DFT results

According to r2SCAN, orthorhombic Cu1 S1 Sc1 Sr1 Te2 in Cmcm has a stiffness coefficient c11 of 106 GPa, a stiffness coefficient c12 of 30.6 GPa, a stiffness coefficient c13 of 26.1 GPa, a stiffness coefficient c22 of 84.3 GPa, a stiffness coefficient c23 of 33.6 GPa and a stiffness coefficient c33 of 109 GPa.